Simulation summary

We ran DFT (PBEsol) on the (010) surface of InGaAlP3 [Cc] (5.9 Å film) and found that its surface energy γ is 0.93 J m-2.

When a HgK2SeTe(010) slab [P2_1/m] (9.1 Å thick film) is calculated with r2SCAN+D3(BJ)-ATM, the electron affinity (EA) is 2.60 eV.

When the (11-20) surface of CsRbZn2P2 [P-3m1] (8.1 Å film) is calculated with hybrid DFT (HSE06), the average nearest-neighbour interatomic distance is 2.642 Å, the film thickness (nucleus to nucleus) is 7.660 Å and the min. internuclear distance is 2.205 Å.

We ran DFT (r2SCAN) on the (100) surface of CaRhNiSi2 [I-4m2] (7.9 Å film) and found that its average DOS within approximately ±0.2 eV of the Fermi level is 0.642 states/eV per atom.

We ran MACE-MPA-0 (machine-learned potential) on gold replacing cobalt in L12 Co3Ti [Pm-3m] (1 in every 24 substituted) and found that its substitution energy is 0.32 eV.

When the (010) surface of Ti3V2C5 [C2/m] (4.2 Å film) is calculated with DFT (r2SCAN), the surface energy γ is 1.77 J m-2.

When bismuth replacing calcium in pyrochlore Ta2Ca2O7 (1 in every 8 substituted) is calculated with r2SCANh (remark: doubtful), the total spin magnetic moment of the cell is 0.500 Bohr magnetons and the maximum site-projected spin moment is 0.048 Bohr magnetons.

We ran MACE-MPA-0 (machine-learned potential) on GaAuHf4N2 [P-6m2] and found that its formation energy from the elements is -1.13 eV atom⁻¹.

When Se substituting for B in w-BN [P63mc] (1 in 24) is calculated with LDA+U (remark: doubtful: the moment doesn't fit the electron count, so bands are partly filled on this k-mesh), the total spin magnetic moment of the cell is 0.852 Bohr magnetons and the maximum site-projected spin moment is 0.267 Bohr magnetons.

We ran DFT (PBEsol) on palladium replacing magnesium (3-fold site) in low-pressure Mg3BN3 (1 in every 24 substituted) (remark: doubtful) and found that its total spin magnetic moment of the cell is 0.125 Bohr magnetons and its maximum site-projected spin moment is 0.051 Bohr magnetons.

We ran r2SCAN+rVV10 on an isolated sheet of SnMnSe4 [C2/m] (1 ML) and found that its net magnetic moment μ is 0.50 μ_B/atom.

When a Fe2P2O7(010) slab [C2/m] (8.0 Å thick film) is calculated with DFT (r2SCAN), the maximum site-projected spin moment is 3.653 Bohr magnetons.